KAlSiO4 [I-4] (+3.6% biaxial strain in the (110) plane, other dimensions held) was studied in GGA-PBEsol, where its E_strain equals 15.01 meV atom⁻¹ and its direction-averaged in-plane stress σip (positive for tension) equals 4.055 GPa.

Within r²SCAN, tetragonal silicon disulfide [I-42d] (under biaxial strain of +1.6% in the (001) plane) is found to have an E_strain of 0.825 meV atom⁻¹ and a direction-averaged in-plane stress σip (positive for tension) of 0.424 GPa.

trigonal magnesium silver chloride (MgAgCl3) [P-31m] (under biaxial strain of +2.4% in the (11-20) plane) was studied in GGA-PBEsol, where its E_strain equals 2.873 meV atom⁻¹ and its direction-averaged in-plane stress σip (positive for tension) equals 0.793 GPa.

Within MACE-MPA-0 (machine-learned potential), trigonal Ga6N2P3As [P3m1] (ε_biax = +3% in the (0001) plane, all other strains zero) is found to have an E_strain of 17.54 meV atom⁻¹ and a direction-averaged in-plane stress σip (positive for tension) of 4.798 GPa.